{"formula": "HfB", "sg": "Cmcm", "case": "(100) facet, t_film = 10.5 Å", "xc": "BEEF-vdW", "work function [eV]": 3.97}